First-principles data

Calculations on TaN(10-10) (P-6m2)/ZnSe(110) with r2SCAN+rVV10 with HSE06 band edges (remark: this method failed a lab check: a barrier's change between two metals on one substrate) yield an n-type Schottky barrier height of 1.83 eV and a p-type Schottky barrier height of 0.516 eV.